At the HSE06 on r2SCAN+rVV10 geometries level, a single SnSe sheet adopting the SnS crystal structure (at +1% biaxial strain, relaxed from a polar start) (remark: not checked against measurements) shows a computed E_gap of 1.74 eV.
According to HSE06 on r2SCAN+rVV10 geometries, a 3-layer stack of InSe in AbbA BccB CbbC stacking (sites lettered from the bottom, anions in capitals) (remark: not checked against measurements) has a computed E_gap of 1.64 eV.
According to PBEsol, Sc-doped wurtzite AlN with Sc on 25% of cation sites ((0001) film at +1% biaxial strain, one quasi-random Al36Sc12N48 cell) (remark: the same calculation in HSE06 missed its lab check) has a computed E_gap (counting any defect levels) of 3.20 eV.
At the HSE06 on r2SCAN+rVV10 geometries level, zinc blende Ga0.75Sc0.25N with B on 2.08% of the cation sites (stress-free, one quasi-random Ga35Sc12BN48 cell) (remark: this method missed its lab check) shows a computed E_gap (counting any defect levels) of 3.66 eV.